When InSnCu$_{2}$ (P-3m1) (P-3m1-ordered, unlike-pair fraction 25%) is calculated with DFT-r2SCAN, the cell volume per atom is 18.5 Å3/atom.
We ran DFT-PBEsol on stannite Cu$_{2}$ZnSiTe$_{4}$ (uniaxial strain ε = +1.5% along [110]) and found that its cell volume per atom is 26.3 Å3/atom.
When Cu$_{2}$ZnZrSe$_{4}$ (C2) is calculated with DFT-PBEsol, the cell volume per atom is 22.6 Å3/atom.
We ran DFT-r2SCAN on Pd3Ag2 (P4/mmm) and found that its cell volume per atom is 15.8 Å3/atom.
When Nb$_{4}$Li$_{3}$ (P6/mmm) is calculated with r²SCAN+rVV10, the cell volume per atom is 16.4 Å3/atom.
We ran SevenNet-0 (machine-learned potential) on ordered Hf$_{0.5}$Zr$_{0.5}$Ga (C2) (biaxial ε$_{∥}$ = -4.5%, (100) plane) and found that its cell volume per atom is 18.4 Å3/atom.
When Hf$_{2}$OCl$_{5}$ (I4/mmm) (biaxial ε$_{∥}$ = -1%, (001) plane) is calculated with DFT-r2SCAN, the cell volume per atom is 26.9 Å3/atom.
When WSi (P2$_{1}$3) (uniaxial strain ε = +3% along [111]) is calculated with DFT-r2SCAN, the cell volume per atom is 14.6 Å3/atom.
We ran r²SCAN+D3(BJ) on VW3S3Se5 (P3m1) and found that its cell volume per atom is 19.4 Å3/atom.
We ran DFT-PBEsol on LiAgPbN2 (P-4m2) and found that its cell volume per atom is 14.8 Å3/atom.
When MgPd4O8 (R-3m) is calculated with DFT-HSE06, the cell volume per atom is 12.4 Å3/atom.
We ran PET-OMat-S (machine-learned potential) on SrNiP$_{6}$ (C2/m) and found that its cell volume per atom is 20.4 Å3/atom.